First-principles data

crystal & symmetry & case & method & remark & result \\
\hline
Ag2 B1 Ga1 Se4 & I4̄ & Ga_Ag, site 2a at 0 0 0 & HSE06 & further charges may be stable & (+/2+) CTL above the VBM 1.10 eV; (+/2+) CTL below the CBM 0.83 eV; (0/+) CTL above the VBM 1.19 eV; donor ionization energy (0/+) 0.74 eV \\
ordered In₀.₂₅Al₀.₇₅Sb & P4̄3m & Alᵢ & HSE06 & further charges may be stable & (2+/3+) CTL above the VBM 0.11 eV; (2+/3+) CTL below the CBM 1.40 eV; (+/2+) CTL above the VBM 0.34 eV; (+/2+) CTL below the CBM 1.17 eV; (0/+) CTL above the VBM 1.48 eV; donor ionization energy (0/+) 0.03 eV \\
beta-silicon nitride & - & Pᵢ & HSE06 & further charges may be stable & acceptor ionization energy (−/0) 3.12 eV; (−/0) CTL below the CBM 2.65 eV; (3−/−) CTL above the VBM 4.35 eV; (3−/−) CTL below the CBM 1.42 eV \\
Cu₂O (cuprous oxide) & Pn3̄m & Cl_O & HSE06 & - & spin magnetic moment in the +1 charge state 0 Bohr magnetons \\